Calculated properties

| Crystal | System | Method | Remark | Result |
|---|---|---|---|---|
| an O vacancy holding one H in amorphous InGaZnO4 (cooled at 270 K/ps) | mean over 3 sites with 1 In + 1 Ga + 2 Zn around the site | HSE06 | a learned potential made the glass; not checked against measurements; in r2SCAN it would probably ionise first at some sites | lowest saddle-point energy relative to the metal-bound H state for a single hop to a hydroxyl, q = +1 1.49 eV |
| O vacancy holding two H in amorphous In-Ga oxide (In:Ga = 1:1) | averaged across sites | HSE06 | a learned potential made the glass; not checked against measurements; a larger cell would probably lower r2SCAN's barrier at some sites | lowest energy barrier for two metal-bonded hydrogen atoms to combine into H₂ in a single hop (charge state 0) 1.48 eV |
| O-vacancy defect in an a-Ga-Zn-O film composition of Ga:Zn = 1:2 (atomic) | averaged across sites | DD-PBE0 | a learned potential made the glass; not checked against measurements; in r2SCAN it would probably ionise first at most sites; a larger cell would probably lower r2SCAN's barrier at some sites | lowest single-hop vacancy migration barrier, charge 0 1.69 eV |
| oxygen vacancy in amorphous In–Ga–Zn–O (In:Ga:Zn = 1:2:1) | 6 sites averaged, 1 In and 2 Ga around the O site | HSE06 | a learned potential made the glass; not checked against measurements | lowest single-hop vacancy migration barrier, charge +2 0.65 eV |
| H interstitial in amorphous Ga₂O₃ | averaged across sites | HISS | a learned potential made the glass; not checked against measurements; in r2SCAN it would probably ionise first at some sites | minimum single-hop migration barrier of H among metal sites, q = -1 0.96 eV |
| interstitial H in amorphous In-Zn-O with an In/Zn atomic ratio of 1/2 | averaged across sites | HISS | a learned potential made the glass; not checked against measurements | smallest single-jump barrier for the proton to move to another O, charge +1 0.87 eV |
| an interstitial H2 molecule in amorphous In-Ga-Zn oxide (In:Ga:Zn = 2:1:2) | mean over sites beside voids | r2SCAN | a learned potential made the glass; not checked against measurements | lowest single-step barrier for H₂ → M–H + OH (q = 0) 0.41 eV; lowest barrier for an elementary H₂ migration step at charge 0 0.73 eV |
| H interstitial in amorphous In-Ga-Zn-O (In:Ga:Zn = 3:1:1) | averaged across sites | HSE06 | a learned potential made the glass; not checked against measurements; only 6 of 32 sites gave a value; a larger cell would probably lower r2SCAN's barrier at most sites | lowest saddle-point energy relative to the metal-bound H state for a single hop to a hydroxyl, q = -1 0.77 eV |
| interstitial H in amorphous In-Zn oxide (In:Zn = 1:3) | mean over sites | HSE06 | a learned potential made the glass; not checked against measurements | smallest single-jump barrier for the proton to move to another O, charge +1 0.60 eV |
| an O vacancy holding one H in amorphous In2O3 | mean over sites | DD-PBE0 | a learned potential made the glass; not checked against measurements; in r2SCAN it would probably ionise first at most sites | minimum single-hop migration barrier of H among metal sites, q = +1 1.77 eV |
| O vacancy holding two H in amorphous In-Ga oxide (In:Ga = 2:1) | averaged across sites | HISS | a learned potential made the glass; not checked against measurements; only 4 of 8 sites gave a value; in r2SCAN it would probably ionise first at some sites | lowest single-step barrier from two metal-bound H atoms to one metal-bound H and a hydroxyl in charge state 0 1.47 eV |
| O vacancy holding one H in amorphous In-Zn oxide (In:Zn = 5:1) | averaged across sites | HISS | a learned potential made the glass; not checked against measurements; in r2SCAN it would probably ionise first at some sites | lowest saddle-point energy relative to the metal-bound H state for a single hop to a hydroxyl, q = +1 1.39 eV |
| H interstitial in amorphous In-Ga-Zn-O (In:Ga:Zn = 3:2:1) | averaged across sites | r2SCAN | a learned potential made the glass; not checked against measurements; in r2SCAN it would probably ionise first at some sites | minimum single-hop migration barrier of H among metal sites, q = -1 0.75 eV |
| two H trapped at one O vacancy in amorphous In–Ga–Zn–O with an In:Ga:Zn cation ratio of 4:2:3 | averaged across sites | HISS | a learned potential made the glass; not checked against measurements; in r2SCAN it would probably ionise first at some sites | minimum single-hop migration barrier of H among metal sites, q = 0 0.74 eV |
| O vacancy holding two H in amorphous Ga-Zn oxide (Ga:Zn = 5:1) | averaged across sites | HSE06 (relaxed in HSE06) | a learned potential made the glass; not checked against measurements | minimum single-hop migration barrier of H among metal sites, q = 0 0.90 eV; lowest single-step barrier from two metal-bound H atoms to one metal-bound H and a hydroxyl in charge state 0 1.47 eV; lowest energy barrier for two metal-bonded hydrogen atoms to combine into H₂ in a single hop (charge state 0) 1.48 eV |
| O vacancy holding one H in amorphous In-Ga oxide (In:Ga = 3:1) | averaged across sites | HSE06 | a learned potential made the glass; not checked against measurements; in r2SCAN it would probably ionise first at some sites | lowest saddle-point energy relative to the metal-bound H state for a single hop to a hydroxyl, q = +1 1.21 eV; minimum single-hop migration barrier of H among metal sites, q = +1 1.59 eV |